Simulation summary

At the DFT-PBE level, cubic MgNi₂In in Fm3̄m, cubic (lattice fixed to that of MgAg₂In) shows a density of states at the Fermi level of 0.805 states/eV per atom and a mean Fermi velocity of 4.911 10⁵ m/s.